With r²SCAN, we obtain for a Zn atom (bonded to 4 O; 3.69 Å from the defect) at an O vacancy (charge +2; the missing O was bonded to 2 In and 1 Ga; nearest metals In at 2.1 Å, In at 2.5 Å, Ga at 2.6 Å, Ga at 3.2 Å and Zn at 3.6 Å) in amorphous InGaZnO4 of low density (5.53 g/cm³) (remark: not checked against measurements; a learned potential made the glass; includes a lasting rearrangement of the glass; without the cell's charged background, about 0.2 eV higher per unit of positive charge; with the core hole its sign may differ) an initial-state Zn 1s binding-energy shift (relative to its element's mean in the defect-free film) of -0.08 eV and an initial-state Zn 1s binding-energy shift (relative to the same atom without the defect) of 0.08 eV.